First-principles data

Se at the Σ9 (221)[1-10] symmetric tilt grain boundary in fcc Cu, most stable site, one solute atom per 0.77 nm²
functional: DFT (r2SCAN)
shortest Se-Cu distance from the solute: 2.42 Å
Bader charge of the Se solute: -0.58 e
site volume of the Se solute from Voronoi tessellation: 12.8 Å3